{"compound": "KAuO", "space_group": "I4/mmm", "method": "GGA-PBE", "E_f [eV per atom]": -0.87}
{"compound": "Hf₂Zr₂In", "space_group": "P2₁/m", "method": "r²SCAN", "E_f [eV per atom]": -0.16}
{"compound": "Sr4CaPtHg2", "space_group": "Fmmm", "method": "r²SCAN", "E_f [eV per atom]": -0.58}
{"compound": "BaSrTc₂O₆", "space_group": "P6₃/mmc", "method": "HSE", "E_f [eV per atom]": -2.22}
{"compound": "CsCrSe2", "space_group": "R-3m", "method": "GGA-PBE", "E_f [eV per atom]": -0.76}
{"compound": "Eu₂ZnH₄Br₂", "space_group": "C2", "method": "r²SCAN", "E_f [eV per atom]": -1.00}
{"compound": "Sc6WGe", "space_group": "Amm2", "method": "r²SCAN", "E_f [eV per atom]": -0.17}
{"compound": "La₄Bi₄O₃S₈F", "space_group": "I4̄2m", "method": "r²SCAN+rVV10", "E_f [eV per atom]": -2.05}